ordered In₀.₅Ga₀.₅Cu (space group P4/mmm) / r²SCAN (remark: doubtful: the cell and its end members may not have kept one structure) / enthalpy of mixing ΔH_mix from the Pm-3m end members In₃Ga and Cu₃Ga: 143.1 meV per atom